Calculated properties

We ran PBE+U on Pb2CuTeO6 in I4/m (-1% biaxial strain in the (001) plane) and found that its net magnetic moment is 0.10 μB per atom.